First-principles data

With r2SCAN+rVV10//rev-vdW-DF2, we obtain for cyclo[C(CH3)(O)CHCCHCH]* → cyclo[C(CH3)(O)CHCCCH]* + H* on Rh(100) (remark: the same calculation in rev-vdW-DF2 missed its lab check) a transition-state energy relative to the adsorbed reactant of 0.59 eV.

Calculations on the surface reaction CH3OH(ads) → CH3O(ads) + H(ads) on Ir(211) precovered with 1.6 ethylcyclopentadienyl groups per nm² (cell cross-section 1.82 nm^2) with r2SCAN+rVV10//rev-vdW-DF2 (remark: the same calculation in rev-vdW-DF2 missed its lab check on clean surfaces' barriers) yield a transition-state energy relative to the adsorbed reactant of 0.45 eV and an ETS − E(separately adsorbed products) of 1.39 eV.

With optB88-vdW//rev-vdW-DF2, we obtain for RuOF4(ads) → RuF4(ads) + O(ads) on Ru(0001) at a Zn precoverage of 15.7 nm⁻² (cell cross-section 1.02 nm^2) (remark: the same calculation in rev-vdW-DF2 missed its lab check on clean surfaces' barriers; an adsorbed state may be short-lived; the barrier may be far too high, as the path may not begin at the reactant's lowest pose) a transition-state energy relative to the adsorbed reactant of 0.43 eV.

Calculations on the reaction CH3CH2OH* → CH3CH2O* + H* on Mo(110) precovered with 4.5 N(CH3)2 per nm² (1.12 nm² cell) with optB88-vdW//rev-vdW-DF2 (remark: the same calculation in rev-vdW-DF2 missed its lab check on clean surfaces' barriers; the layer rearranges into a higher form than its reference, and a lower one may exist) yield a transition-state energy relative to the adsorbed reactant of 0.29 eV and an ETS − E(separately adsorbed products) of 1.89 eV.